reaction Al(CH3CH(CH2)CH3)F* → AlF* + CH3CH(CH2)CH3* on Al-terminated D023-ZrAl3(110)
functional: harmonic transition-state theory on RPBE//rev-vdW-DF2
log10 of the forward rate constant in s⁻¹ (200 °C): 6.7
log10 of the forward rate constant in s⁻¹ (300 °C): 7.8
log10 of the forward rate constant in s⁻¹ (400 °C): 8.5
log10 of the backward rate constant in s⁻¹ (300 °C, per site at unit coverages): 10.4

the reaction N2H4* → NH2NH* + H* on Ru(10-15) precovered with 1.8 PhEt per nm², 1.69 nm² cell, PhEt: ethylbenzene
functional: harmonic transition-state theory on r2SCAN+rVV10//rev-vdW-DF2
remark: the same calculation in rev-vdW-DF2 missed its lab check on clean surfaces' barriers
log10 of the forward rate constant in s⁻¹ (200 °C): 8.0
log10 of the forward rate constant in s⁻¹ (300 °C): 8.9
log10 of the forward rate constant in s⁻¹ (400 °C): 9.6
log10 of the backward rate constant in s⁻¹ (300 °C, per site at unit coverages): -0.2

reaction Ni(CH3CH(CH2)CH3)Cl* + H* → NiCl* + CH3CH(CH3)CH3* on Al-terminated Ni2Al3(10-11)
functional: harmonic transition-state theory on RPBE//rev-vdW-DF2
remark: the path may rise further; only an estimate, as no saddle converged
log10 of the forward rate constant in s⁻¹ (200 °C, per site at unit coverages): 2.5
log10 of the forward rate constant in s⁻¹ (300 °C, per site at unit coverages): 4.3
log10 of the forward rate constant in s⁻¹ (400 °C, per site at unit coverages): 5.6
log10 of the backward rate constant in s⁻¹ (300 °C, per site at unit coverages): 2.6

reaction cyclo[C(CHCH2)CCHCHCH]* → cyclo[C(CHCH2)CCCHCH]* + H* on Al-terminated NiAl(100)
functional: harmonic transition-state theory on optB88-vdW//rev-vdW-DF2
remark: the same calculation in rev-vdW-DF2 missed its lab check on barriers
log10 of the forward rate constant in s⁻¹ (200 °C): 1.6
log10 of the forward rate constant in s⁻¹ (300 °C): 3.7
log10 of the forward rate constant in s⁻¹ (400 °C): 5.2
log10 of the backward rate constant in s⁻¹ (300 °C, per site at unit coverages): 1.8

CH3CH2OH* → CH3CH2O* + H* on Ir(111) already carrying 7.8 × 10¹⁴ CO/cm², 1.03 nm² cell
functional: harmonic transition-state theory on optB88-vdW//rev-vdW-DF2
remark: the same calculation in rev-vdW-DF2 missed its lab check on clean surfaces' barriers; the layer rearranges into a higher form than its reference, and a lower one may exist
log10 of the forward rate constant in s⁻¹ (200 °C): 6.0
log10 of the forward rate constant in s⁻¹ (300 °C): 7.1
log10 of the forward rate constant in s⁻¹ (400 °C): 7.9
log10 of the backward rate constant in s⁻¹ (300 °C, per site at unit coverages): 8.4

reaction Ti(N(CH3)2)3(Cp)* → Ti(cyclo[CCHCHCHCH])(N(CH3)2)3* + H* on N/Ti-terminated TiN(100)
functional: harmonic transition-state theory on RPBE//rev-vdW-DF2
remark: the reactant is unbound in this method, so this means little
log10 of the forward rate constant in s⁻¹ (200 °C): 5.4
log10 of the forward rate constant in s⁻¹ (300 °C): 6.9
log10 of the forward rate constant in s⁻¹ (400 °C): 8.0

reaction AlH3(N(CH3)3)* → AlH2(N(CH3)3)* + H* on Mo(110) precovered with 2.3 acac per nm², 1.75 nm² cell, acac: acetylacetonate
functional: harmonic transition-state theory on optB88-vdW//rev-vdW-DF2
remark: the same calculation in rev-vdW-DF2 missed its lab check on clean surfaces' barriers; it may split as it lands; the layer has a lower arrangement that the search missed; may be too fast, as any rise to the separated fragments isn't counted
log10 of the forward rate constant in s⁻¹ (200 °C): 12.9
log10 of the forward rate constant in s⁻¹ (300 °C): 13.0
log10 of the forward rate constant in s⁻¹ (400 °C): 13.1

reaction Ti(CH3)2Cp2* → Ti(CH3)Cp2* + CH3* on Si-terminated C54-TiSi2(111) precovered with 2.8 (Cp) per nm², 1.82 nm² cell
functional: harmonic transition-state theory on RPBE//rev-vdW-DF2
remark: no saddle, and the path may rise further; may be too fast, as any rise to the separated fragments isn't counted; the reactant is unbound in this method, so this means little
log10 of the forward rate constant in s⁻¹ (200 °C): 10.1
log10 of the forward rate constant in s⁻¹ (300 °C): 10.4
log10 of the forward rate constant in s⁻¹ (400 °C): 10.7

reaction Co(EtCp)2* + H* → Co(EtCp)* + EtCpH* on Co/Si-terminated CoSi2(110), EtCpH: 1-ethylcyclopentadiene
functional: harmonic transition-state theory on r2SCAN+rVV10//rev-vdW-DF2
remark: the same calculation in rev-vdW-DF2 missed its lab check on barriers; DFT didn't follow the whole path
log10 of the forward rate constant in s⁻¹ (200 °C, per site at unit coverages): -2.3
log10 of the forward rate constant in s⁻¹ (300 °C, per site at unit coverages): 0.3
log10 of the forward rate constant in s⁻¹ (400 °C, per site at unit coverages): 2.2
log10 of the backward rate constant in s⁻¹ (300 °C, per site at unit coverages): -15.5

AlCl3* → AlCl2* + Cl* on Al/Sc-terminated Al3Sc(111) with 4.3 preadsorbed N(CH3)2 per nm², 1.16 nm² cell
functional: harmonic transition-state theory on RPBE//rev-vdW-DF2
remark: the layer rearranges into a higher form than its reference, and a lower one may exist; the saddle has no imaginary mode on a rigid slab; the surface itself rearranges; may be too fast, as any rise to the separated fragments isn't counted; the reactant is unbound in this method, so this means little
log10 of the forward rate constant in s⁻¹ (200 °C): 4.9
log10 of the forward rate constant in s⁻¹ (300 °C): 6.1
log10 of the forward rate constant in s⁻¹ (400 °C): 6.9

conversion of surface-bound CH3OH to surface-bound CH3O and one H adatom on Rh(211) with acac preadsorbed at an areal density of 1.7 nm⁻², 1.78 nm² cell, acac: acetylacetonate
functional: harmonic transition-state theory on rev-vdW-DF2
remark: this method missed its lab check on clean surfaces' barriers; the barrier may be too high, as the path starts above the reactants' lowest state
log10 of the forward rate constant in s⁻¹ (200 °C): 6.5
log10 of the forward rate constant in s⁻¹ (300 °C): 7.7
log10 of the forward rate constant in s⁻¹ (400 °C): 8.6
log10 of the backward rate constant in s⁻¹ (300 °C, per site at unit coverages): 4.2

elementary step CCHCHCC* → CHCHCC* + C* on RuAl(110) with mixed Al/Ru termination
functional: harmonic transition-state theory on rev-vdW-DF2
remark: this method missed its lab check on barriers
log10 of the forward rate constant in s⁻¹ (200 °C): -1.2
log10 of the forward rate constant in s⁻¹ (300 °C): 1.4
log10 of the forward rate constant in s⁻¹ (400 °C): 3.2
log10 of the backward rate constant in s⁻¹ (300 °C, per site at unit coverages): 2.1

SiH3N(CH3)2(ads) → N(CH3)2(ads) + SiH3(ads) on the Si-terminated (10-12) surface of TaSi2 at a CH3 precoverage of 7.9 nm⁻², 1.53 nm² cell
functional: harmonic transition-state theory on r2SCAN+rVV10//rev-vdW-DF2
remark: the same calculation in rev-vdW-DF2 missed its lab check on clean surfaces' barriers; the surface itself rearranges; an adsorbed state may be short-lived; it may split as it lands; the layer has a lower arrangement that the search missed; the saddle has no imaginary mode on a rigid slab; the layer rearranges into a higher form than its reference, and a lower one may exist; may be too fast, as any rise to the separated fragments isn't counted
log10 of the forward rate constant in s⁻¹ (200 °C): -5.7
log10 of the forward rate constant in s⁻¹ (300 °C): -3.1
log10 of the forward rate constant in s⁻¹ (400 °C): -1.2

MoBr4* → MoBr3* + Br* on Mo3Si(110), Si-terminated, 3.7 N(CH3)2 nm⁻² precoverage, 1.35 nm² cell
functional: harmonic transition-state theory on r2SCAN+rVV10//rev-vdW-DF2
remark: the same calculation in rev-vdW-DF2 missed its lab check on clean surfaces' barriers; the layer rearranges into a higher form than its reference, and a lower one may exist; the search may have missed a lower arrangement of the layer; may be too fast, as any rise to the separated fragments isn't counted
log10 of the forward rate constant in s⁻¹ (200 °C): 10.2
log10 of the forward rate constant in s⁻¹ (300 °C): 10.5
log10 of the forward rate constant in s⁻¹ (400 °C): 10.8

the reaction Cu(acac)* → Cu* + acac* on Al/Cu-terminated θ-CuAl2(101), acac: acetylacetonate
functional: harmonic transition-state theory on r2SCAN+rVV10//rev-vdW-DF2
remark: the same calculation in rev-vdW-DF2 missed its lab check on barriers; the surface itself rearranges; no saddle, as the path falls straight to the products
log10 of the forward rate constant in s⁻¹ (200 °C): 13.0
log10 of the forward rate constant in s⁻¹ (300 °C): 13.1
log10 of the forward rate constant in s⁻¹ (400 °C): 13.0
log10 of the backward rate constant in s⁻¹ (300 °C, per site at unit coverages): 11.3

decomposition of surface-bound CH3CHCH2 to surface-bound CH2CHCH2 and hydrogen adatom on Pt(111)
functional: harmonic transition-state theory on rev-vdW-DF2
remark: this method missed its lab check on barriers
log10 of the forward rate constant in s⁻¹ (200 °C): 5.8
log10 of the forward rate constant in s⁻¹ (300 °C): 6.9
log10 of the forward rate constant in s⁻¹ (400 °C): 7.8
log10 of the backward rate constant in s⁻¹ (300 °C, per site at unit coverages): 4.9
log10 of the reaction probability per collision from the gas (300 °C): 0.0

the reaction CH2OH* → CH2* + OH* on Mo/Si-terminated tetragonal MoSi2(110)
functional: harmonic transition-state theory on rev-vdW-DF2
remark: this method missed its lab check on barriers
log10 of the forward rate constant in s⁻¹ (200 °C): 9.4
log10 of the forward rate constant in s⁻¹ (300 °C): 10.1
log10 of the forward rate constant in s⁻¹ (400 °C): 10.6
log10 of the backward rate constant in s⁻¹ (300 °C, per site at unit coverages): -1.9

SiH3N(CH3)2(ads) → SiH2N(CH3)2(ads) + H(ads) over Cl-precovered (7.2 per nm²) Ru/Si-terminated RuSi(110) of the CsCl type, 0.97 nm² cell
functional: harmonic transition-state theory on r2SCAN+rVV10//rev-vdW-DF2
remark: the same calculation in rev-vdW-DF2 missed its lab check on clean surfaces' barriers; the surface itself rearranges; the layer rearranges into a higher form than its reference, and a lower one may exist; the barrier may be too high, as the path starts above the reactants' lowest state; may be too fast, as any rise to the separated fragments isn't counted
log10 of the forward rate constant in s⁻¹ (200 °C): 8.9
log10 of the forward rate constant in s⁻¹ (300 °C): 9.7
log10 of the forward rate constant in s⁻¹ (400 °C): 10.2

the reaction Hf(NH3)I2* → Hf(NH2)I2* + H* on Hf/N-terminated HfN(100)
functional: harmonic transition-state theory on r2SCAN+rVV10//rev-vdW-DF2
remark: the same calculation in rev-vdW-DF2 missed its lab check on barriers; the barrier may be too low, as DFT didn't follow the whole path
log10 of the forward rate constant in s⁻¹ (200 °C): 7.3
log10 of the forward rate constant in s⁻¹ (300 °C): 8.2
log10 of the forward rate constant in s⁻¹ (400 °C): 8.9
log10 of the backward rate constant in s⁻¹ (300 °C, per site at unit coverages): -6.2

reaction Ni(tmeda)Cl2* → NiCl2* + tmeda* on Ni/Si-terminated NiSi(010) (axes b < a < c), tmeda: tetramethylethylenediamine
functional: harmonic transition-state theory on optB88-vdW//rev-vdW-DF2
remark: the same calculation in rev-vdW-DF2 missed its lab check on barriers; the surface itself rearranges; it probably has a faster way to split; further bonds break past the saddle
log10 of the forward rate constant in s⁻¹ (200 °C): 4.0
log10 of the forward rate constant in s⁻¹ (300 °C): 5.9
log10 of the forward rate constant in s⁻¹ (400 °C): 7.2
log10 of the backward rate constant in s⁻¹ (300 °C, per site at unit coverages): 4.6
log10 of the reaction probability per collision from the gas (300 °C): 0.0

the reaction Al(CH3)2Cl* → Al(CH3)Cl* + CH3* on Al/Ir-terminated IrAl(110) precovered with 7.8 CH3 per nm², 1.02 nm² cell
functional: harmonic transition-state theory on rev-vdW-DF2
remark: this method missed its lab check on clean surfaces' barriers; the barrier may be too high, as the path starts above the reactants' lowest state; a structure isn't fully relaxed; may be too fast, as any rise to the separated fragments isn't counted
log10 of the forward rate constant in s⁻¹ (200 °C): -14.8
log10 of the forward rate constant in s⁻¹ (300 °C): -10.3
log10 of the forward rate constant in s⁻¹ (400 °C): -7.0
log10 of the reaction probability per collision from the gas (300 °C, if the layer doesn't block it): -22.8

decomposition of surface-bound CH2CHCHC to surface-bound CHCHCHC and hydrogen adatom on Co(0001)
functional: harmonic transition-state theory on optB88-vdW//rev-vdW-DF2
remark: the same calculation in rev-vdW-DF2 missed its lab check on barriers
log10 of the forward rate constant in s⁻¹ (200 °C): 8.3
log10 of the forward rate constant in s⁻¹ (300 °C): 9.1
log10 of the forward rate constant in s⁻¹ (400 °C): 9.7
log10 of the backward rate constant in s⁻¹ (300 °C, per site at unit coverages): 7.6

reaction Hf(MeCp)(CH3)* → Hf(MeCp)* + CH3* on Si-terminated HfSi(210) (axes b < c < a)
functional: harmonic transition-state theory on rev-vdW-DF2
remark: this method missed its lab check on barriers
log10 of the forward rate constant in s⁻¹ (200 °C): -1.7
log10 of the forward rate constant in s⁻¹ (300 °C): 0.9
log10 of the forward rate constant in s⁻¹ (400 °C): 2.7
log10 of the backward rate constant in s⁻¹ (300 °C, per site at unit coverages): 9.4

the reaction SiHCl3* → SiCl3* + H* on Co/Si-terminated CoSi(100) precovered with 0.6 iPr-dad per nm², 1.56 nm² cell, iPr-dad: 1,4-diisopropyl-1,4-diazabutadiene
functional: harmonic transition-state theory on r2SCAN+rVV10//rev-vdW-DF2
remark: the same calculation in rev-vdW-DF2 missed its lab check on clean surfaces' barriers; the energy of spin polarization is rev-vdW-DF2's; the slab's lower magnetic state isn't used; may be too fast, as any rise to the separated fragments isn't counted
log10 of the forward rate constant in s⁻¹ (200 °C): 10.4
log10 of the forward rate constant in s⁻¹ (300 °C): 10.9
log10 of the forward rate constant in s⁻¹ (400 °C): 11.3
log10 of the reaction probability per collision from the gas (300 °C, if the layer doesn't block it): 0.0

CH3NCCH2* dissociating to CH2CNCH2* + H* on Al/Cu-terminated η2-CuAl(001) (b < c < a)
functional: harmonic transition-state theory on rev-vdW-DF2
remark: this method missed its lab check on barriers; the barrier may be too low, as DFT didn't follow the whole path
log10 of the forward rate constant in s⁻¹ (200 °C): -1.6
log10 of the forward rate constant in s⁻¹ (300 °C): 0.9
log10 of the forward rate constant in s⁻¹ (400 °C): 2.7
log10 of the backward rate constant in s⁻¹ (300 °C, per site at unit coverages): 5.2
log10 of the reaction probability per collision from the gas (300 °C): 0.0

the reaction Si2H6* → SiH3SiH2* + H* on Si-terminated tetragonal WSi2(112) precovered with 4.0 N(CH3)2 per nm², 1.24 nm² cell
functional: harmonic transition-state theory on rev-vdW-DF2
remark: this method missed its lab check on clean surfaces' barriers
log10 of the forward rate constant in s⁻¹ (200 °C): 5.0
log10 of the forward rate constant in s⁻¹ (300 °C): 6.1
log10 of the forward rate constant in s⁻¹ (400 °C): 6.8
log10 of the backward rate constant in s⁻¹ (300 °C, per site at unit coverages): 1.6
log10 of the reaction probability per collision from the gas (300 °C, if the layer doesn't block it): -6.6